First-principles data

Crystal & Symmetry & Theory & Lightness in the CIE L*a*b* color space & a* & CIELAB yellow-blue coordinate b* & Colour coordinate C* (CIELAB) \\
\hline
monoclinic AuSbAs$_{2}$ & C2/m, monoclinic & r2SCAN meta-GGA & 83 & 0.00 & 2 & 2 \\
monoclinic CuNi$_{4}$Si & C2/m, monoclinic & r2SCAN meta-GGA & 80 & 3 & 6 & 6 \\
rhombohedral Ag$_{17}$Sr$_{2}$ & R$\bar{3}$m, rhombohedral & r2SCAN meta-GGA & 95 & 0.00 & 4 & 4 \\
rhombohedral SnInSe$_{2}$ & R$\bar{3}$m, rhombohedral & r2SCAN+rVV10 & 75 & 5 & -7 & 8 \\
hexagonal Sn$_{3}$Rh$_{6}$SrSb & P$\bar{6}$m2, hexagonal & r2SCAN meta-GGA & 77 & 2 & 4 & 5 \\
rhombohedral AuAg$_{2}$Ba & R$\bar{3}$m, rhombohedral & r2SCAN meta-GGA & 79 & 1 & 7 & 7 \\
Co3Ir2 & C2/m & r2SCAN meta-GGA & 84 & 0.00 & -1 & 1 \\
hexagonal Ta$_{3}$SnSe$_{6}$ & P6$_{3}$/mcm, hexagonal & r2SCAN meta-GGA & 65 & 4 & -3 & 5 \\